Calculated properties

According to DFT-r2SCAN, the (010) surface of Sc3TaNb2C6 (space group C2/m) (film thickness 4.8 Å) has a mean density of states in a window of roughly ±0.2 eV centred on EF of 0.479 states/eV per atom. At the WC level, the (110) surface of Ba2Mg3Pt2 (space group C2/m) (film thickness 12.0 Å) shows a mean density of states in a window of roughly ±0.2 eV centred on EF of 0.488 states/eV per atom.